[PBE+D3] In3GaN4 (space group P-43m): energy of mixing from InN and GaN in the F-43m structure = 33.06 meV/atom
[PBEsol] InGaN2 (space group P-4m2) (remark: doubtful: it includes the strain energy of another functional's geometry): energy of mixing from InN and GaN in the F-43m structure = 46.06 meV/atom
[PET-OMat-S+D3(BJ) (machine-learned potential)] InGa3N4 (space group P-43m): energy of mixing from InN and GaN in the F-43m structure = 41.52 meV/atom